First-principles data

Task: estimate the HSE06 (relaxed in HSE06) result for Cl on O's site in amorphous InGaZnO4 of low density (5.24 g/cm³) (at an O site originally bonded to Ga at 1.81 Å, Ga at 1.86 Å, Zn at 2.00 Å, Fermi level at the conduction band minimum, against ½Cl2 and ½O2) (remark: a learned potential made the glass; not checked against measurements; one site in one model).
Answer: formation energy in charge state +1 1.69 eV

Q: What does RPBE//rev-vdW-DF2 give for CF3 adsorbed on Rh(111) precovered with 4.0 CO per nm² (1.01 nm² cell) (remark: the same calculation in rev-vdW-DF2 missed its lab check on clean surfaces)?
A: The formation energy referenced to gas-phase HF, CH₄ and H₂ is 3.20 eV and the adsorption energy difference from the bare surface (positive if weaker) is 0.21 eV.

Q: What does r2SCAN+rVV10//rev-vdW-DF2 give for RuO(PhEt) adsorbed on Ru(10-11) (PhEt: ethylbenzene) (remark: the same calculation in rev-vdW-DF2 missed its lab check)?
A: The E_f (vs. Ru(s), CH₄(g), H₂O(g), H₂(g)) is 5.99 eV.

Task: estimate the r2SCAN+rVV10//rev-vdW-DF2 result for BH2 adsorbed on Mo(110) precovered with 2.9 (CH3)3CN per nm² (1.75 nm² cell) (remark: the same calculation in rev-vdW-DF2 missed its lab check on clean surfaces).
Answer: formation energy referenced to gas-phase BH₃ and H₂ -2.58 eV

Task: estimate the optB88-vdW//rev-vdW-DF2 result for CH₂CH* on Si-terminated PtSi(011) (setting with b < a < c) (remark: the same calculation in rev-vdW-DF2 missed its lab check).
Answer: formation energy referenced to gas-phase CH₄ and H₂ 1.55 eV

Task: estimate the HISS result for O interstitial in 2:1:3 (In:Ga:Zn) amorphous In-Ga-Zn oxide (at a site where it rests at charge 0 as a peroxide ion, with O bonded to Zn at 1.90 Å, Zn at 2.05 Å, and O bonded to Zn at 2.08 Å, Zn at 2.12 Å, In at 2.14 Å, Fermi level at the conduction band minimum, against ½O2) (remark: a learned potential made the glass; not checked against measurements, and a related check on crystals missed; one site in one model).
Answer: formation energy in charge state 0 0.71 eV and formation energy in charge state -2 -2.11 eV

Task: estimate the HSE06 result for an interstitial O₂ molecule in 10:1:1 amorphous In-Ga-Zn oxide (ratio In:Ga:Zn) (relative to O₂ gas with EF at the conduction band minimum, for a void-adjacent site whose q = 0 configuration is triplet O₂ with neither O metal-bound) (remark: a learned potential made the glass; not checked against measurements, and a related check on crystals missed; without dispersion; one site in one model).
Answer: formation energy in charge state 0 1.01 eV and formation energy in charge state -1 0.68 eV

Q: What does optB88-vdW//rev-vdW-DF2 give for Ti(CH₃)₂Cl₂/Al₃Ti(110) (Al-terminated) (remark: the same calculation in rev-vdW-DF2 missed its lab check)?
A: The E_f (vs. Ti(s), CH₄(g), HCl(g), H₂(g)) is -3.36 eV.

Q: What does DD-PBE0 give for a-In-Ga-O (In:Ga = 1:1) containing an O_i defect (site-averaged, EF at the CBM, relative to ½O₂) (remark: a learned potential made the glass; not checked against measurements, and a related check on crystals missed)?
A: The formation energy in charge state 0 is 1.10 eV and the formation energy in charge state -2 is -1.55 eV.

Task: estimate the r2SCAN+rVV10//rev-vdW-DF2 result for incoming H atom adsorbed on Ir(211) with 3.7 O per nm² already on the surface (1.09 nm² surface supercell) (remark: the same calculation in rev-vdW-DF2 missed its lab check on clean surfaces).
Answer: E_form (ref. H₂(g)) -0.56 eV and adsorption energy difference from the bare surface (positive if weaker) 0.36 eV